Computed values

With DFT-r2SCAN, we obtain for an O atom (bonded to 2 In, 1 Ga and 1 Zn; 3.92 Å from the defect) at an O vacancy (charge 0; the missing O was bonded to 2 In and 1 Ga; nearest metals Ga at 1.8 Å, In at 1.8 Å, In at 2.7 Å, Ga at 2.9 Å and Zn at 3.3 Å) in amorphous InGaZnO4 of low density (5.53 g/cm³) (remark: such values missed their lab check; a learned potential made the glass) a quadrupole coupling C_Q of ¹⁷O of 2.31 MHz and a field-gradient asymmetry η of 0.66.